Calculated properties

1. CH3CH2CH2CH* on Co(0001): r²SCAN+rVV10//rev-vdW-DF2 (remark: the same calculation in rev-vdW-DF2 missed its lab check) formation energy (against CH4(g) and H2(g)) 2.92 eV
2. InGaZnO4 (amorphous, quench rate = 270 K/ps), Zn atom (with a share of the trapped electrons; neighbours O at 1.97, 2.13 and 2.17 Å; nearest metal In at 2.63 Å; 1.83 Å from the defect) at an O vacancy holding one H (charge -1; as H on metal; the missing O was bonded to 2 In, 1 Ga and 1 Zn; nearest metals Zn at 1.8 Å, In at 1.8 Å, Ga at 1.9 Å, In at 2.7 Å and Ga at 3.3 Å): LAK on r²SCAN geometries (remark: such values missed their lab check; a learned potential made the glass; it may ionize in a larger cell; metals trap two of the electrons, and in HSE06 such forms are almost never as stable as charge +1; includes a lasting rearrangement of the glass) quadrupole coupling C_Q of ⁶⁷Zn -17.4 MHz, field-gradient asymmetry η 0.49
3. wurtzite Al0.86Sc0.14N(0001) sandwiched between short-circuited Ru(0001) electrodes, 8 cation layers thick, ordered alloy with zigzag minority-cation chains, hcp Ru strained to match the film, single domain, abrupt interfaces: r²SCAN+rVV10 (remark: the same calculation in HSE06 missed its lab check) electron barrier (interface that the polarization points away from) 1.90 eV, electron barrier (interface that the polarization points toward) 2.23 eV, hole barrier (interface that the polarization points away from) 1.99 eV, hole barrier (interface that the polarization points toward) 1.67 eV
4. beta-N4Si3 in P63/m, Si on the N site (Si_N), charge state 0, total spin 1/2, N site with CN = 3 (avg. N–Si 1.73 Å), point group ≈ C3h: PBEsol on HSE06 geometries (remark: this charge is never the stable one) net spin on all the N atoms 0.35 electrons, net spin on all the Si atoms 0.65 electrons
5. bare Si(100), with buckled dimers (p(2×2)), recoil ejection of Si from the surface, kick 50° from the outward normal at a random open azimuth to the Si atom, which has 3 Si-Si bonds to the surface and is outermost, 1.18 nm² cell at 0 K: HSE06 on r²SCAN geometries (remark: the same calculation in r2SCAN missed its lab check on differences between elements' cohesive energies) frozen-atom removal energy (to take neutral Si far away with every atom frozen) 6.47 eV
6. Al7BN8 in No. 8, zinc substituting for boron, atomically ordered alloy: DD-RSH-CAM (remark: a lower state may be missing; a further charge may be stable; this method missed its lab check) highest stable charge 1 e
7. adsorbate-free Ir (111) facet, surface Ir atom (bonded to 9 Ir, and to C and Ru of the adsorbate; level with the adsorbate-free surface's top heavy atom) beside reacted Ru(EtCp)2 (split into C14H17Ru (on Ir) and H (on Ir)), surface coverage 0.98 nm⁻²: r²SCAN ΔSCF on r²SCAN+rVV10 geometries (remark: its lab check passed, but had no case like this; other products may be lower) core-level Ir 4f7/2 binding energy (from the Fermi level, calibrated to one measured line) 60.63 eV, core-level Ir 4f7/2 binding-energy shift (relative to the substrate's own line) -0.18 eV, initial-state part of the Ir 4f7/2 shift (relative to the substrate's own line) -0.23 eV, final-state (screening) part of the Ir 4f7/2 shift (relative to the substrate's own line) 0.05 eV
8. hexagonal PZr: r²SCAN+rVV10//rev-vdW-DF2 (remark: not checked against measurements) harmonic free energy of formation at 200 °C (from solid Zr and black phosphorus) -1.552 eV/atom, harmonic free energy of formation at 300 °C (from solid Zr and black phosphorus) -1.545 eV/atom, harmonic free energy of formation at 400 °C (from solid Zr and black phosphorus) -1.538 eV/atom
9. HfCl4 adsorbed on Cl-terminated Ge(100)-(2×1) with one Cl per dimer atom, molecularly adsorbed at 0.78 per nm²: r²SCAN+rVV10 (remark: not checked against measurements) adsorption energy (negative if bound) -0.40 eV
10. Sn–O hydrolysis (cluster: Sn(OH)3-OSn(OH)3, model for: SnO2, reagent and solvent: water), hydrolytic cleavage in neat water with 4 additional explicit waters: ωB97M-V/SMD//B3LYP-D4 (remark: this method missed its lab check; the change with temperature is unreliable; the metal has fewer neighbors than in many solids, so may react far more easily than its film; the metal may hold too few waters; ωB97M-V's barriers on metals are below measured ones; forms with a further bridge, which can be much lower, were left out) Gibbs energy barrier at 80 °C (largest rise from the reactants or any minimum reached first) 44.6 kJ/mol, log10 of the Eyring rate per bond in s⁻¹ (80 °C, in pure water) 6.3, Gibbs energy barrier at 160 °C (largest rise from the reactants or any minimum reached first) 45.8 kJ/mol, log10 of the Eyring rate per bond in s⁻¹ (160 °C, in pure water) 7.4
11. reaction of aqueous OH⁻ with the arsenic-doped oxide model cluster Si(OH)3-OAs(OH)2 that breaks the Si–O bond, associative pathway, 3 additional explicit waters, etchant concentration 1 mol/L: LC-ωPBE-D3(BJ)/SMD//B3LYP-D4 (remark: this method missed its lab check; the change with temperature is unreliable) log10 of the Eyring rate per bond in s⁻¹ (80 °C, 1 mol/L of etchant) 7.0
12. antipolar orthorhombic (Pbca) HfO2 doped with 3.12 cat.% Ti, σ = 0, single SQS configuration, Hf31TiO64: r²SCAN+rVV10 effective coordination number of Ti 6.5, mean bond length of Ti 2.045 Å, effective coordination number of Hf 6.9, mean bond length of Hf 2.133 Å, effective coordination number of O 3.5, mean bond length of O 2.127 Å
13. β-ZrF4(100) carrying one extra ZrF4 formula unit, ligand transfer F* + SiCl4 → Cl* + SiFCl3, which hands Cl to the added Zr atom (originally bonded to 6 F), simulation cell with a 1.54 nm² cross-section parallel to the surface: ωB97M-V//r²SCAN+rVV10 (remark: not checked against measurements) adsorption energy before reaction (negative if bound) -0.46 eV, reaction energy (from the separated reactants to the separated products) -0.24 eV, reaction energy (from the separated reactants to the adsorbed products, before desorption) -0.71 eV, desorption energy of the gaseous product 0.47 eV
14. amorphous In-Ga-Zn oxide (In:Ga:Zn = 2:1:2), O atom (bonded to 1 In, 1 Ga and 2 Zn; 2.72 Å from the defect) at an O vacancy holding one H (charge -1; as H on metal; the missing O was bonded to 1 In, 1 Ga and 1 Zn; nearest metals Ga at 1.8 Å, Zn at 2.0 Å, In at 2.5 Å, Zn at 3.0 Å and Zn at 3.3 Å): HSE06 on r²SCAN geometries (remark: such values missed their lab check; a learned potential made the glass; it may ionize in a larger cell; metals trap two of the electrons, and in HSE06 such forms are almost never as stable as charge +1; includes a lasting rearrangement of the glass) quadrupole coupling C_Q of ¹⁷O -3.05 MHz
15. Al-terminated RuAl(100) slab with adsorbed cyclo[CH2CH2CH2CHCH]: r²SCAN+rVV10//rev-vdW-DF2 (remark: the same calculation in rev-vdW-DF2 missed its lab check) adsorption energy (negative if bound) -0.89 eV, formation energy (against CH4(g) and H2(g)) 4.53 eV
16. gas-phase reaction Mg(NEtMe)2 → Mg(NEtMe) + NEtMe: ωB97M(2)//PBE0-D3(BJ) (remark: not checked against measurements) bond dissociation enthalpy at 298 K 284.5 kJ/mol